Computed values

Formula & System & Theory & Remark & Stable charge with the Fermi level at the VBM of amorphous In3GaZn2O8 [e] \\
\hline
O vacancy with added N near the amorphous HfO2/amorphous In3GaZn2O8 interface & depth in a-In3GaZn2O8 = 0.5 Å, relative to interface 1 & TASK & one site in one model; shallow levels aren't counted; the passivant doesn't stay bonded at the defect; the defect moves or rebonds away from this site; includes a wider rearrangement of the stack; a more oxidized form may be more stable & 5 \\